According to RPA@r2SCAN, H6S2IBr (R3m) has an excess enthalpy over a mechanical mixture of R3m H3SBr and R3m H3SI of 4.903 meV atom⁻¹.